C20H13ClO3 in P-1 by r²SCAN+rVV10 => n(C 2p) per atom summed over filled states 2.8, occupied C 2p band center relative to the valence band maximum -4.43 eV, n(H 1s) per atom summed over filled states 0.7, occupied H 1s band center relative to the valence band maximum -5.33 eV, n(O 2p) per atom summed over filled states 4.5, occupied O 2p band center relative to the valence band maximum -3.65 eV
Sr2CmO4 in Pbam by r2SCAN => per-atom curium 6d orbital population (occupied states) 1.4, occupied Cm 6d band center relative to the VBM -3.04 eV, per-atom curium 5f orbital population (occupied states) 6.9, occupied Cm 5f band center relative to the VBM -1.78 eV, n(O 2p) per atom summed over filled states 5.0, occupied O 2p band center relative to the valence band maximum -2.45 eV
NiRu2Ir6 in C2/m by r2SCAN => n(Ni 3d) per atom summed over filled states 8.8, DOS-weighted average of E − EF over occupied Ni 3d states -2.04 eV, n(Ru 4d) per atom summed over filled states 7.2, DOS-weighted average of E − EF over occupied Ru 4d states -3.36 eV, n(Ir 5d) per atom summed over filled states 7.8, DOS-weighted average of E − EF over occupied Ir 5d states -3.92 eV
TaRhGe in P-6m2 by r2SCAN => n(Ta 5d) per atom summed over filled states 4.0, DOS-weighted average of E − EF over occupied Ta 5d states -2.99 eV, n(Rh 4d) per atom summed over filled states 8.3, DOS-weighted average of E − EF over occupied Rh 4d states -3.48 eV, n(Ge 4s) per atom summed over filled states 1.3, DOS-weighted average of E − EF over occupied Ge 4s states -9.81 eV
Fe2CoRuP2 in Pmc21 by r2SCAN => n(P 3p) per atom summed over filled states 3.6, DOS-weighted average of E − EF over occupied P 3p states -5.96 eV
H2TeCl6 in C2/c by r²SCAN+rVV10 => n(H 1s) per atom summed over filled states 0.4, occupied H 1s band center relative to the valence band maximum -5.18 eV, n(Te 5s) per atom summed over filled states 1.9, occupied Te 5s band center relative to the valence band maximum -10.66 eV, n(Te 5p) per atom summed over filled states 2.6, n(Cl 3p) per atom summed over filled states 5.3
InF4 in C2/m by r²SCAN+rVV10 => n(In 5s) per atom summed over filled states 0.4, occupied In 5s band center relative to the valence band maximum -4.36 eV, n(In 5p) per atom summed over filled states 0.5, occupied In 5p band center relative to the valence band maximum -2.77 eV, n(F 2p) per atom summed over filled states 5.4, occupied F 2p band center relative to the valence band maximum -1.99 eV
C12H16Br2O2 in P-1 by r²SCAN+rVV10 => n(C 2p) per atom summed over filled states 2.8, occupied C 2p band center relative to the valence band maximum -5.01 eV, n(H 1s) per atom summed over filled states 0.7, occupied H 1s band center relative to the valence band maximum -5.24 eV, n(O 2p) per atom summed over filled states 4.4, occupied O 2p band center relative to the valence band maximum -5.28 eV
Rh2FeSi in P4/mmm by r2SCAN => n(Rh 4d) per atom summed over filled states 8.4, DOS-weighted average of E − EF over occupied Rh 4d states -3.39 eV, n(Fe 3d) per atom summed over filled states 6.5, DOS-weighted average of E − EF over occupied Fe 3d states -3.40 eV, n(Si 3p) per atom summed over filled states 2.7, DOS-weighted average of E − EF over occupied Si 3p states -5.49 eV
Pd4AuHgAs in P4/mmm by r2SCAN => n(Pd 4d) per atom summed over filled states 9.3, DOS-weighted average of E − EF over occupied Pd 4d states -2.87 eV, n(Au 5d) per atom summed over filled states 9.8, DOS-weighted average of E − EF over occupied Au 5d states -4.37 eV, n(Hg 5d) per atom summed over filled states 9.9, DOS-weighted average of E − EF over occupied Hg 5d states -7.54 eV
BaLu2O4 in Pnma by r2SCAN => n(O 2p) per atom summed over filled states 5.1, occupied O 2p band center relative to the valence band maximum -1.81 eV
PrMnGe in P4/nmm by r2SCAN => n(Pr 5d) per atom summed over filled states 2.3, DOS-weighted average of E − EF over occupied Pr 5d states -1.88 eV, n(Mn 3d) per atom summed over filled states 5.5, DOS-weighted average of E − EF over occupied Mn 3d states -3.44 eV, n(Ge 4s) per atom summed over filled states 1.4, DOS-weighted average of E − EF over occupied Ge 4s states -8.78 eV
Gd3WO6(BO3) in P63 by r2SCAN => n(Gd 5d) per atom summed over filled states 1.1, occupied Gd 5d band center relative to the valence band maximum -2.71 eV, n(Gd 4f) per atom summed over filled states 7.1, occupied Gd 4f band center relative to the valence band maximum -2.15 eV, n(W 5d) per atom summed over filled states 3.0, occupied W 5d band center relative to the valence band maximum -4.15 eV
Er4Ni2InGe4 in C2/m by r2SCAN => n(Er 5d) per atom summed over filled states 2.2, DOS-weighted average of E − EF over occupied Er 5d states -2.67 eV, n(Ni 3d) per atom summed over filled states 8.9, DOS-weighted average of E − EF over occupied Ni 3d states -2.01 eV, n(In 5s) per atom summed over filled states 1.0, DOS-weighted average of E − EF over occupied In 5s states -6.17 eV
La2CoGeN in P21/m by r2SCAN => n(La 5d) per atom summed over filled states 1.8, DOS-weighted average of E − EF over occupied La 5d states -2.24 eV, n(La 4f) per atom summed over filled states 0.2, DOS-weighted average of E − EF over occupied La 4f states -1.83 eV, n(Co 3d) per atom summed over filled states 7.7, DOS-weighted average of E − EF over occupied Co 3d states -2.02 eV
Fe3PtAs4 in Pm by r2SCAN => n(As 4p) per atom summed over filled states 3.7, DOS-weighted average of E − EF over occupied As 4p states -4.43 eV
CaSiTeO6 in P312 by r2SCAN => n(O 2p) per atom summed over filled states 5.1, occupied O 2p band center relative to the valence band maximum -2.19 eV
Ca3Pt3CuAs4 in Pmmm by r2SCAN => n(As 4p) per atom summed over filled states 4.0, DOS-weighted average of E − EF over occupied As 4p states -3.98 eV
Sc2ZrZnN in P4/mmm by r2SCAN => n(Sc 3d) per atom summed over filled states 1.8, DOS-weighted average of E − EF over occupied Sc 3d states -1.95 eV, n(Zr 4d) per atom summed over filled states 3.1, DOS-weighted average of E − EF over occupied Zr 4d states -1.95 eV, n(Zn 3d) per atom summed over filled states 9.9, DOS-weighted average of E − EF over occupied Zn 3d states -6.77 eV
Ca2Zn5Si in Cmcm by r2SCAN => n(Zn 3d) per atom summed over filled states 10, DOS-weighted average of E − EF over occupied Zn 3d states -7.40 eV, n(Si 3p) per atom summed over filled states 4.1, DOS-weighted average of E − EF over occupied Si 3p states -2.13 eV
BaBi2Te4 in Cmcm by r²SCAN+rVV10 => n(Ba 5p) per atom summed over filled states 6.0, occupied Ba 5p band center relative to the valence band maximum -13.06 eV, n(Bi 6s) per atom summed over filled states 2.0, occupied Bi 6s band center relative to the valence band maximum -10.59 eV, n(Bi 6p) per atom summed over filled states 2.5, n(Te 5s) per atom summed over filled states 1.8
Mg2Co3Sn in R-3m by r2SCAN => n(Co 3d) per atom summed over filled states 7.9, DOS-weighted average of E − EF over occupied Co 3d states -2.53 eV, n(Sn 5s) per atom summed over filled states 1.5, DOS-weighted average of E − EF over occupied Sn 5s states -8.81 eV, n(Sn 5p) per atom summed over filled states 3.6, DOS-weighted average of E − EF over occupied Sn 5p states -4.12 eV
C10H10O4 in P21/c by r²SCAN+rVV10 => n(C 2p) per atom summed over filled states 2.7, occupied C 2p band center relative to the valence band maximum -4.43 eV, n(H 1s) per atom summed over filled states 0.7, occupied H 1s band center relative to the valence band maximum -4.76 eV, n(O 2p) per atom summed over filled states 4.5, occupied O 2p band center relative to the valence band maximum -3.61 eV
ScGaF6 in Fm-3m by r2SCAN => n(Sc 3d) per atom summed over filled states 1.0, occupied Sc 3d band center relative to the valence band maximum -2.11 eV, n(Ga 4s) per atom summed over filled states 0.4, occupied Ga 4s band center relative to the valence band maximum -5.12 eV, n(Ga 4p) per atom summed over filled states 0.5, occupied Ga 4p band center relative to the valence band maximum -3.05 eV
CuSn(NH3)2(OH)6 in P-1 by r²SCAN+U+rVV10 => n(Sn 5s) per atom summed over filled states 0.7, occupied Sn 5s band center relative to the valence band maximum -7.22 eV, n(Sn 5p) per atom summed over filled states 1.0, occupied Sn 5p band center relative to the valence band maximum -4.60 eV, n(O 2p) per atom summed over filled states 5.1, occupied O 2p band center relative to the valence band maximum -3.10 eV
CuScSnSe3 in Cmcm by r2SCAN => n(Se 4p) per atom summed over filled states 4.7, occupied Se 4p band center relative to the valence band maximum -3.10 eV
Y3Ni7Cu2 in R-3m by r2SCAN => n(Y 4d) per atom summed over filled states 2.3, DOS-weighted average of E − EF over occupied Y 4d states -2.61 eV, n(Ni 3d) per atom summed over filled states 8.9, DOS-weighted average of E − EF over occupied Ni 3d states -1.78 eV, n(Cu 3d) per atom summed over filled states 9.7, DOS-weighted average of E − EF over occupied Cu 3d states -3.26 eV
Ni5Cu2Zn2 in P-1 by r2SCAN => n(Ni 3d) per atom summed over filled states 8.9, DOS-weighted average of E − EF over occupied Ni 3d states -1.79 eV, n(Cu 3d) per atom summed over filled states 9.8, DOS-weighted average of E − EF over occupied Cu 3d states -3.15 eV, n(Zn 3d) per atom summed over filled states 10, DOS-weighted average of E − EF over occupied Zn 3d states -7.67 eV
Ti8AuSn2 in C2/m by r2SCAN => n(Ti 3d) per atom summed over filled states 2.9, DOS-weighted average of E − EF over occupied Ti 3d states -1.24 eV, n(Au 5d) per atom summed over filled states 9.5, DOS-weighted average of E − EF over occupied Au 5d states -5.35 eV, n(Sn 5s) per atom summed over filled states 1.4, DOS-weighted average of E − EF over occupied Sn 5s states -8.13 eV
Zn2MnTe3 in Cc by r²SCAN+rVV10 => n(Te 5p) per atom summed over filled states 5.0, occupied Te 5p band center relative to the valence band maximum -2.31 eV
ZrTiCuIn in P4mm by r2SCAN => n(In 5s) per atom summed over filled states 1.1, DOS-weighted average of E − EF over occupied In 5s states -6.28 eV, n(In 5p) per atom summed over filled states 2.4, DOS-weighted average of E − EF over occupied In 5p states -2.99 eV
Tl3U2PuSe6 in C2/m by r²SCAN+rVV10 => n(Tl 6s) per atom summed over filled states 1.9, occupied Tl 6s band center relative to the valence band maximum -5.60 eV, n(Tl 6p) per atom summed over filled states 0.9, n(U 6d) per atom summed over filled states 2.1, n(U 5f) per atom summed over filled states 3.1, occupied U 5f band center relative to the valence band maximum -0.57 eV